When the reaction cyclo[CCCHCHCH]* → CCHCHCHC* on Al-terminated γ-TiAl(110) is calculated with harmonic transition-state theory on RPBE//rev-vdW-DF2, the lg(k_fwd/s⁻¹) at 200 °C is 10.4, the lg(k_fwd/s⁻¹) at 300 °C is 10.8, the lg(k_fwd/s⁻¹) at 400 °C is 11.2 and the decadic logarithm of the backward rate coefficient in s⁻¹ at 300 °C is 6.8. When S on Sb's site in AlSb (F-43m) (in the growth that favours it most, with chemical potentials relative to the elements of -2.1 eV for S and -0.48 eV for Sb) is calculated with r2SCAN+rVV10 with HSE06 band edges (remark: not checked against measurements), the ΔEf(q = +1) with the Fermi energy at the VBM is 0.32 eV, the ΔEf(q = 0) with the Fermi energy at the VBM is 1.82 eV and the midgap formation energy is 1.20 eV. When an added Rb atom in a-Al2O3 (charge +1, mean over cells' lowest sites) is calculated with r²SCAN (remark: this method missed its lab check; a learned potential made the glass), the nearest-neighbor distance of Rb is 2.61 Å. We ran optB88-vdW//r2SCAN+rVV10 on (cyclopentadienyl)tris(dimethylamido)hafnium adsorbed on a full inhibitor layer of pivalic acid (bound by tBuCOOH + NH2* → C5H9O2* + NH3; 3.4 per nm²), less one molecule per cell, on amorphous Si3N4, surface groups: 4.3 NH2/nm² + 4.3 NH/nm² (1.16 nm² cell) (remark: not checked against measurements; one patch of a glass that a learned potential made; the slab has a lower form) and found that its E_ads of the molecule (negative = bound) is -1.15 eV. We ran LAK + Landauer transport on the Σ5 (430)/(100)[001] asymmetric tilt grain boundary in rock-salt TiN (remark: the same calculation in r2SCAN missed its lab check on pure metals' clean boundaries) and found that its RA is 1.82 fΩ m², its mean electron reflection probability for incidence from the (430) grain is 70.1 %, its mean electron reflection probability for incidence from the (100) grain is 66.8 % and its specific Landauer conductance (per unit area) is 0.3760 ×10¹⁵ S/m². When (Y, Nb)-codoped t-ZrO2 (P42/nmc) with dopants on 6.25% and 6.25% of cation sites, respectively (clamped to the polar phase's (001) plane at 0% biaxial strain, in its own lowest orientation, one quasi-random Zr28Y2Nb2O64 cell) is calculated with r2SCAN+rVV10 (remark: not checked against measurements), the shortest pseudocubic lattice parameter is 5.069 Å, the median of the three pseudocubic lattice parameters is 5.088 Å and the longest pseudocubic lattice constant is 5.276 Å. We ran PBE0-D4//rev-vdW-DF2 on solid-phase Sn(NO3)4 (molecular crystal, space group P21/c, 4 formula units per primitive cell) (remark: the same calculation in rev-vdW-DF2 missed its lab check on differences between like compounds) and found that its sublimation energy excluding zero-point and thermal contributions is 78.1 kJ/mol, its latent heat of sublimation at 298 K is 72.8 kJ/mol and its change in D4 dispersion energy on sublimation (static, gas minus crystal) is 81.3 kJ/mol. We ran RPBE//rev-vdW-DF2 on the bond scission of adsorbed COH that gives CO* and H* on ruthenium (0001) (remark: not checked against measurements) and found that its reaction energy relative to isolated adsorbed species, without coadsorbate interactions is -0.88 eV. When an amorphous Al2O3/InGa3Zn2O8 bilayer with both layers amorphous (interface 1) is calculated with TASK (remark: one small model of the interface; the same calculation in HSE06 missed its lab check), the ΔEV, EV(a-InGa3Zn2O8) − EV(a-Al2O3) is -0.15 eV and the conduction band offset (CBO) of amorphous Al2O3 relative to amorphous InGa3Zn2O8, positive if the Al2O3 CBM is higher is 3.56 eV. We ran ωB97M-V without VV10//ωB97X-D3(BJ) on gaseous HF (name: hydrogen fluoride) (remark: not checked against measurements) and found that its static isotropic electronic polarizability α_iso is 0.794 Å3. When an ordered monolayer of the amine C12H27N (R-NH2 → RNH2*, R = dodecyl) on bare monoclinic HfO2(001) (3.79 molecules per nm², 1 per cell) is calculated with rev-vdW-DF2 (remark: this kind of calculation missed its lab check; such tilts were far too large), the chain tilt with respect to the substrate normal is 49 degrees. We ran HISS on Mn on Si's site in 4H-SiC (P63mc) (on the hexagonal site of Si, net spin 2 μB at charge +1 and 3 μB at charge 0) (remark: such barriers missed their lab check, and real ones can be far lower) and found that its classical barrier for hole capture at charge state 0 (configuration-coordinate diagram) is 0.57 eV and its nonradiative hole capture barrier in the Marcus approximation, charge state 0 before capture is 0.42 eV. We ran B2GP-PLYP-D3(BJ)//ωB97X-D3(BJ) on the gas-phase dissociative electron attachment e⁻ + GeMe3(OCH2CF3) → GeMe3 + OCH2CF3⁻ (remark: not checked against measurements) and found that its Eth (thermochemical, 0 K) is 1.76 eV. When an O(P) center in cubic aluminium phosphide (charge +1, O relaxed off the site) is calculated with r²SCAN, the O displacement from the ideal lattice site is 0.51 Å. We ran optB88-vdW//rev-vdW-DF2 on the reaction NHN* → N2* + H* on Mo(321) (remark: not checked against measurements) and found that its reaction energy relative to isolated adsorbed species, without coadsorbate interactions is -0.93 eV. When the prereaction complex for the insertion SiH3CH3(g) + SiH2(g) → CH3SiH2SiH3(g) (singlet) is calculated with PW6B95-D3(BJ)//ωB97X-D3(BJ) (remark: not checked against measurements), the enthalpy relative to the separated reactants at 298 K is -63.7 kJ/mol. When gaseous MoF4(NH2) (name: amidotetrafluoromolybdenum) is calculated with binary-encounter-Bethe (BEB) theory on Hartree-Fock orbitals with an ωB97M-V threshold (remark: not checked against measurements; Hartree-Fock's electronic state may differ from DFT's), the total ionization cross section at an incident electron energy of 10 eV is 0.00354 Å², the total ionization cross section at an incident electron energy of 12 eV is 0.113 Å², the total ionization cross section at an incident electron energy of 15 eV is 0.329 Å², the total ionization cross section at an incident electron energy of 20 eV is 1.19 Å², the total ionization cross section at an incident electron energy of 30 eV is 4.10 Å² and the total ionization cross section at an incident electron energy of 50 eV is 7.28 Å². When the ledge along [011] on the (100)-oriented surface of aluminum (Fm-3m) (unreconstructed, one layer high, from the vicinal (5 -1 1) surface with terraces 7.1 Å wide) is calculated with GGA-PBEsol (remark: the same calculation in r2SCAN+rVV10 missed its lab check), the E_step per period along the step is 118 meV and the step formation energy β per unit length is 41.6 meV/Å. When a full inhibitor layer of butylamine (bound by BuNH2 → C4H10N* + ½ H2) on clean tungsten (110) surface (1.48 nm² cell, 6.1 molecules per nm²) is calculated with rev-vdW-DF2//r2SCAN+rVV10 (remark: r2SCAN+rVV10 missed its lab check on layers' densities and losses; this form may be reached only by further steps), the mean reaction energy per molecule is -1.48 eV and the ΔE_rxn for re-adsorbing the most weakly bound molecule is -0.93 eV. When O interstitial in an amorphous In-Ga mixed oxide (In:Ga = 1:5 by moles of metal) (at a site where it rests at charge 0 as a peroxide ion, with O bonded to Ga at 1.91 Å, Ga at 2.07 Å, and O bonded to Ga at 1.98 Å, Ga at 2.29 Å) is calculated with r²SCAN (remark: a learned potential made the glass; not checked against measurements, and a related check on crystals missed; a single hole may be bound too weakly; one site in one model), the effective correlation energy U is -0.31 eV. We ran rev-vdW-DF2 on the reaction Pt(MeCp)(CH3)3(g) + SiH2I2(g) → PtSi(s) + cyclo[C(CH2)CHCHCHCH](g) + 3/2 C2H4(g) + 2 H2(g) + 2 HI(g) (remark: this method missed its lab check, putting depositions too far uphill) and found that its electronic energy of reaction is 1.42 eV, its free energy of reaction, ΔGr, at 200 °C and a partial pressure of 1 bar for each gas is -1.84 eV, its free energy of reaction, ΔGr, at 300 °C and a partial pressure of 1 bar for each gas is -2.39 eV and its free energy of reaction, ΔGr, at 400 °C and a partial pressure of 1 bar for each gas is -2.95 eV. We ran transition-state theory on rev-vdW-DF2//r2SCAN+rVV10 on the reaction O-H* + Mo(NMe2)4 → O-Mo(NMe2)3* + HNMe2 (Mo(NMe2)4 = tetrakis(dimethylamido)molybdenum) on monoclinic ZrO2(-111), hydroxylated (4.5 bridging OH per nm²) (1.33 nm² cell, gas at 10 Pa) (remark: this method missed its lab check on sticking probabilities; a lower path may exist; its electronic state is in doubt) and found that its log10 of the probability of reaction per gas-surface collision at 250 °C is -5.8. When a Zn atom (neighbours O at 1.94, 1.97 and 1.98 Å; H at 1.62 Å; nearest metal Ga at 2.91 Å; 1.62 Å from the defect) at interstitial H (charge -1; as H on metal; nearest metals Zn at 1.6 Å, Ga at 1.7 Å, Zn at 3.0 Å, Zn at 3.2 Å and Ga at 3.3 Å) in glassy InGaZnO4 is calculated with r²SCAN (remark: such values missed their lab check; a learned potential made the glass; usually not the lowest form at this charge), the ⁶⁷Zn quadrupolar coupling constant C_Q is -13.2 MHz and the quadrupolar asymmetry is 0.83. When [Cu(C3H10N2)(H2O)3]2+ (solvent: water) (square pyramidal, doublet, ligand bound by 2 amine N; ligand, in any protonation state: 1,3-diaminopropane) is calculated with ωB97M-V/SMD//B3LYP-D4 with 12 explicit outer waters, the Σq_IAO(outer H2O) is 0.51 e. When an In atom (bonded to 6 O; 3.37 Å from the defect) at interstitial H (charge -1; as H on metal; nearest metals Ga at 1.6 Å, Zn at 2.0 Å, In at 2.7 Å, Zn at 3.0 Å and Zn at 3.3 Å) in non-crystalline In–Ga–Zn oxide with [In]:[Ga]:[Zn] = 4:2:3 is calculated with LAK on r2SCAN geometries (remark: such values missed their lab check, which had only other elements; a learned potential made the glass; usually not the lowest form at this charge), the ¹¹⁵In nuclear quadrupole coupling constant (C_Q) is -142 MHz. We ran r²SCAN on an O atom (bonded to 2 In and 2 Zn at 1.94 to 2.25 Å) in non-crystalline In–Ga–Zn oxide with [In]:[Ga]:[Zn] = 2:1:1 (defect-free, quenched sample 6) (remark: such values missed their lab check; a learned potential made the glass) and found that its ¹⁷O quadrupolar coupling constant C_Q is 2.07 MHz and its quadrupolar asymmetry is 0.49. We ran transition-state theory with Eckart tunneling on ωB97M-V//ωB97X-D3(BJ) on the gas-phase addition MoO2Cl2 + SiH4 → Mo(SiH3O)(OH)Cl2 (remark: not checked against measurements; needs a change of spin, so may be far slower; may be far slower at low pressure; a path in another spin may be far faster) and found that its log10 of the singlet-channel high-pressure limiting rate coefficient in cm³ molecule⁻¹ s⁻¹ at 100 °C is -38.2, its log10 of the singlet-channel high-pressure limiting rate coefficient in cm³ molecule⁻¹ s⁻¹ at 200 °C is -33.2, its log10 of the singlet-channel high-pressure limiting rate coefficient in cm³ molecule⁻¹ s⁻¹ at 300 °C is -29.7 and its log10 of the singlet-channel high-pressure limiting rate coefficient in cm³ molecule⁻¹ s⁻¹ at 400 °C is -27.3. When the gas-phase ion-pair formation e⁻ + ZnMeI → ZnMe⁺ + I⁻ + e⁻ is calculated with CCSD(T)//ωB97X-D3(BJ) (remark: not checked against measurements), the Eth (thermochemical, 0 K) is 7.80 eV. We ran r2SCAN+rVV10 on acetylacetone (enol) adsorbed on bare RuO2(110) (coverage 0.85 per nm², intact) (remark: the slab's magnetism is unchecked; the slab's magnetism is probably much exaggerated; at best metastable, as a reacted form is lower in r2SCAN+rVV10) and found that its net Bader charge of the adsorbate is 1.17 e, its ΔWF on adsorption is -1.93 eV and its absolute Hirshfeld spin moment of the adsorbate is 0.02 μ_B. We ran r2SCAN+rVV10//rev-vdW-DF2 on a tungsten disilicide(101) slab (I4/mmm) (outer planes as cut: Si/W/Si/Si at depths of 0.0/1.0/2.0/3.0 Å, axes: 3.2 × 3.2 × 7.9 Å) (remark: not checked against measurements) and found that its work function Φ is 5.2 eV. When WSi2 (I4/mmm) is measured, the work function is 4.7 eV (300 K). We ran DD-PBE0 on HSE06 geometries on the Si(i)-Sn(Si) complex in diamond cubic silicon (charge +1, spin 1/2, about Cs symmetry, nucleus: Si with 4 Si at 2.35 to 2.36 Å, 4.5 Å from the atom with the most spin, mean of 2 alike) (remark: this charge is never the stable one) and found that its integrated spin magnetization in the atom's Voronoi volume is 0.024 electrons. When the gas-phase ion-pair formation e⁻ + SiMe2(CF3) → SiMe(CF3)⁻ + CH3⁺ + e⁻ is calculated with PBE0-D3(BJ)//ωB97X-D3(BJ) (remark: not checked against measurements), the Eth (thermochemical, 0 K) is 11.39 eV.